Calculated properties

## ZrO2:Nb,N (P21/c monoclinic) with 12.5% cation-site Nb and 6.25% anion-site N, stress-free, one quasi-random Zr28Nb4O60N4 cell
LDA results
remark: not checked against measurements
tr(ε_∞)/3: 5.79

## tetragonal P42/nmc Hf0.5Zr0.5O2 with Te substituting 3.12% of the cations, stress-free, one quasi-random Zr16Hf15TeO64 cell
HSE06 results
remark: not checked against measurements; the tetragonal cell is distorted, and is tetragonal only on average
tr(ε_∞)/3: 4.60

## t-phase Hf0.5Zr0.5O2 (P42/nmc) with 18.8% Sm (cation-site basis) and 4.69% compensating O vacancies (O-site basis), stress-free, one quasi-random Hf13Zr13Sm6O61 cell
HSE06 results
remark: not checked against measurements; the tetragonal cell is distorted, and is tetragonal only on average; nearer to cubic than to tetragonal
tr(ε_∞)/3: 4.44

## Cd-substituted polar orthorhombic ZrO2 with Cd on 3.12% of cation sites and 1.56% of the O sites vacant to compensate it, stress-free, one quasi-random Zr31CdO63 cell
HSE06 results
remark: not checked against measurements
tr(ε_∞)/3: 4.65

## tetragonal ZrO2 in P42/nmc with La at 6.25% and Ga at 6.25% of the cation sites and O vacancies at 3.12% of the O sites for charge neutrality, stress-free, one quasi-random Zr28La2Ga2O62 cell
LDA results
remark: not checked against measurements; the tetragonal cell is distorted, and is tetragonal only on average
tr(ε_∞)/3: 5.38

## t-phase HfO2 (P42/nmc) with 3.12% Ba (cation-site basis) and 1.56% compensating O vacancies (O-site basis), clamped to the polar phase's (111) plane at -3% biaxial strain, in its own lowest orientation, one quasi-random Hf31BaO63 cell
LDA results
remark: not checked against measurements; the tetragonal cell is distorted, and is tetragonal only on average
tr(ε_∞)/3: 5.14

## Y-substituted polar orthorhombic Hf0.5Zr0.5O2 with Y on 18.8% of cation sites and 4.69% of the O sites vacant to compensate it, stress-free, one quasi-random Hf13Zr13Y6O61 cell
LDA results
remark: not checked against measurements; the polar phase is strongly distorted; a more distorted form of the stress-free polar phase is lower
tr(ε_∞)/3: 5.07

## monoclinic (P21/c) Hf0.5Zr0.5O2 with Y on 3.12% of the cation sites and H on 1.56% of the anion sites, stress-free, one quasi-random Zr16Hf15YO63H cell
r2SCAN results
remark: not checked against measurements
tr(ε_∞)/3: 4.68

## ZrO2 in the polar orthorhombic Pca2_1 structure with Gd replacing 12.5% and Ti replacing 6.25% of the cations, charge-balanced by vacancies on 3.12% of the O sites, stress-free, one quasi-random Zr26Gd4Ti2O62 cell
LDA results
remark: not checked against measurements; the polar phase is strongly distorted
tr(ε_∞)/3: 5.43

## monoclinic (P21/c) Hf0.5Zr0.5O2 with La on 12.5% of the cation sites, Ge on 6.25% of the cation sites and compensating vacancies on 3.12% of the O sites, stress-free, one quasi-random Hf13Zr13La4Ge2O62 cell
HSE06 results
remark: not checked against measurements
tr(ε_∞)/3: 4.33

## Y- and Ta-codoped o-ZrO2 (Pca2₁), Y at 12.5% and Ta at 12.5% of the cation sublattice, stress-free, one quasi-random Zr24Y4Ta4O64 cell
r2SCAN results
remark: not checked against measurements
tr(ε_∞)/3: 4.99

## Pca2₁ ZrO2 with 6.25% Si on the cation sites, (111) film at -2% biaxial strain, one quasi-random Zr30Si2O64 cell
r2SCAN+rVV10 results
remark: not checked against measurements; the polar phase is strongly distorted
tr(ε_∞)/3: 4.92

## tetragonal (P42/nmc) Hf0.5Zr0.5O2 with Al on 9.38% of the cation sites and P on 9.38% of the cation sites, stress-free, one quasi-random Hf13Zr13Al3P3O64 cell
HSE06 results
remark: not checked against measurements; the tetragonal cell is distorted, and is tetragonal only on average
tr(ε_∞)/3: 4.27

## monoclinic (P21/c) HfO2 with Ta on 3.12% of the cation sites and N on 1.56% of the anion sites, stress-free, one quasi-random Hf31TaO63N cell
r2SCAN results
remark: not checked against measurements
tr(ε_∞)/3: 4.63

## tetragonal P42/nmc Hf0.5Zr0.5O2 with Ti substituting 12.5% of the cations, clamped to the polar phase's (001) plane at +2% biaxial strain, in its own lowest orientation, one quasi-random Hf14Zr14Ti4O64 cell
r2SCAN results
remark: not checked against measurements; the tetragonal cell is distorted, and is tetragonal only on average
tr(ε_∞)/3: 4.92

## Fe-substituted polar orthorhombic ZrO2 with Fe on 18.8% of cation sites and 4.69% of the O sites vacant to compensate it, stress-free, one quasi-random Zr26Fe6O61 cell
r2SCAN results
remark: not checked against measurements
tr(ε_∞)/3: 5.23

## monoclinic ZrO2 (P21/c), 12.5% Si on cation sites, with adjacent dopant planes stacked along the polar phase's c axis, stress-free, Zr28Si4O64 cell
HSE06 results
remark: not checked against measurements; the monoclinic phase is strongly distorted
tr(ε_∞)/3: 4.36

## tetragonal (P42/nmc) Hf0.5Zr0.5O2 with Mg on 3.12% of the cation sites and compensating vacancies on 1.56% of the O sites, clamped to the polar phase's (111) plane at +2% biaxial strain, in its own lowest orientation, one quasi-random Zr16Hf15MgO63 cell
LDA results
remark: not checked against measurements; the tetragonal cell is distorted, and is tetragonal only on average
tr(ε_∞)/3: 5.24

## P42/nmc ZrO2 containing 12.5 cation% V and compensating cation vacancies on 3.12% of the cation sites, stress-free, one quasi-random Zr27V4O64 cell
r2SCAN+rVV10 results
remark: not checked against measurements; the tetragonal cell is distorted, and is tetragonal only on average
tr(ε_∞)/3: 5.21

## t-phase ZrO2 (P42/nmc) with 3.12% Ba (cation-site basis) and 1.56% compensating O vacancies (O-site basis), stress-free, one quasi-random Zr31BaO63 cell
r2SCAN results
remark: not checked against measurements; the cell is held, and may deform if free
tr(ε_∞)/3: 5.02

## Sc-doped m-ZrO2 (P21/c), 12.5 cat% Sc, with 3.12% compensating O vacancies, stress-free, one quasi-random Zr28Sc4O62 cell
HSE06 results
remark: not checked against measurements
tr(ε_∞)/3: 4.40

## ZrO2, tetragonal, S.G. P42/nmc, cation sites 6.25% Si and 6.25% Ti, stress-free, one quasi-random Zr28Si2Ti2O64 cell
HSE06 results
remark: not checked against measurements; the tetragonal cell is distorted, and is tetragonal only on average; the cell is held, and may deform if free
tr(ε_∞)/3: 4.66

## monoclinic (P21/c) Hf0.5Zr0.5O2 where Al and Y occupy 3.12% and 3.12% of the cation sites and compensating vacancies occupy 1.56% of the O sites, stress-free, one quasi-random Hf15Zr15AlYO63 cell
r2SCAN+rVV10 results
remark: not checked against measurements
tr(ε_∞)/3: 4.66

## t-phase HfO2 (P42/nmc) with 6.25% Al (cation-site basis) and 1.56% compensating O vacancies (O-site basis), clamped to the polar phase's (001) plane at +1% biaxial strain, in its own lowest orientation, one quasi-random Hf30Al2O63 cell
PBEsol results
remark: not checked against measurements; the tetragonal cell is distorted, and is tetragonal only on average
tr(ε_∞)/3: 4.99